Sc₂HfSe₄ in Cmmm, #65, species: Se / r2SCAN / decomposition energy for Se(s) loss: 2.05 eV per Se atom / weight loss as selenium in the first decomposition step: 4.7 %